Simulation summary

Within r²SCAN+rVV10, P-31m Ta2N(11-2-1) on R-3m Bi2Se3(0001) (remark: this method failed a lab check: work of separation) is found to have a work of separation of 2.17 J/m². Sr-terminated strontium hafnate (010) (orthorhombic perovskite type) covered by nickel (001) was studied in r²SCAN+rVV10 (remark: this method failed a lab check: a work of adhesion's change between two substrates), where its work of separation equals 1.36 J/m², its work of adhesion (at most twice the metal's surface energy) equals 1.36 J/m² and its contact angle equals 122 degrees. Within r²SCAN+rVV10, fcc cobalt (111) on top of barium hexafluorogermanate (11-20) is found to have a shortest distance across of 2.45 Å and an interface dipole of 0.67 eV. Fm-3m Rh2P(111) on Fm-3m K2PtCl6(111) was studied in r²SCAN+rVV10 (remark: this method failed a lab check: work of separation), where its work of separation equals 0.89 J/m². Within r²SCAN+rVV10, titanium disilicide (010) (Cmcm) on top of tellurium dioxide (100) is found to have a shortest distance across of 1.79 Å and an interface dipole of 0.48 eV. titanium carbide (100) on top of zirconium disulfide (0001) was studied in r²SCAN+rVV10 (remark: this method failed a lab check: work of separation), where its work of separation equals 0.60 J/m². P4/mmm MnIr(110) on Cmcm ZrSi2(010) was studied in r²SCAN+rVV10, where its work of separation equals 6.05 J/m², its shortest distance across equals 2.44 Å and its contact potential equals -0.57 eV. the In0.625Ga0.375P–aluminum arsenide heterointerface on a (001) In0.625Ga0.375P substrate was studied in HSE06 + spin-orbit coupling, where its electron barrier from the first layer into the second equals 0.155 eV, its hole barrier from the first layer into the second equals 0.047 eV, its theoretical first layer's gap equals 1.714 eV and its theoretical second layer's gap equals 1.916 eV.